DFT results

| formula | space group | system | functional | result |
|---|---|---|---|---|
| ordered Sn0.5Si0.5O2 | C222_1 | in the GeSiO4 lattice | MACE-MPA-0 (machine-learned potential) | G_VRH 14.43 GPa; aggregate Young's modulus Y (VRH) 33.34 GPa |
| NbTaCN | Pmm2 | - | MACE-MPA-0 (machine-learned potential) | G_VRH 116.2 GPa; aggregate Young's modulus Y (VRH) 311.2 GPa; Poisson's ratio from the Hill-averaged bulk and shear moduli 0.340; isotropic aggregate V_P 6.591 km/s; polycrystalline shear wave velocity 3.246 km/s; elastic Debye temperature θ_D 483.6 K |